Within GFN1-xTB (tight binding), bcc tin in Im-3m is found to have an energy difference ΔE relative to the diamond-type (A4) structure of -1118 meV atom⁻¹.